First-principles data

Task: estimate the DFT-r2SCAN result for La4Pt2In5 (#10).
Answer: colour parameter L* 77, a* value 3, yellowness (b*) 5 and CIELAB chroma 6